Calculated properties

1. Hg4ZnSe4Te in Imm2: PET-OMAD-S (machine-learned potential) wavenumber of the lowest-lying optical phonon at the Brillouin zone centre (negative if imaginary) 14.21 cm⁻¹
2. NbRh$_4$Al$_5$ in P4/mmm, #123: DFT-PBEsol wavenumber of the lowest-lying optical phonon at the Brillouin zone centre (negative if imaginary) 78.28 cm⁻¹